compound & symmetry & case & method & average first-neighbour Si–O interatomic distance [Å] & average first-neighbour Si–N interatomic distance [Å] & average first-neighbour Ge–O interatomic distance [Å] & average first-neighbour Ge–N interatomic distance [Å] \\
\hline
Ge$_{0.5}$Si$_{1.5}$ON$_2$ & Cmc2$_1$, No. 36 & chemically disordered alloy & r²SCAN & 1.63 & 1.73 & 1.75 & 1.82 \\